Crystal & Space group & Theory & Mean Bader basin volume (Rb) [Å³] & Mean Bader basin volume (Fe) [Å³] & Mean Bader basin volume (Pd) [Å³] & Mean Bader basin volume (Cl) [Å³] \\
\hline
monoclinic RbFe$_2$PdCl$_8$ & C2/m & r²SCAN+U+rVV10 & 28.5 & 11.1 & 21.1 & 30.6 \\